| Compound | Theory | Remark | Energy of the surface-bond-breaking configuration relative to the lowest-energy intact configuration [eV] |
|---|---|---|---|
| W_4/ML-MoTe$_{2}$ (ML = monolayer) | r2SCAN+rVV10 | this method missed its lab check; reactions weren't searched for, so a lower one may exist | -9.77 |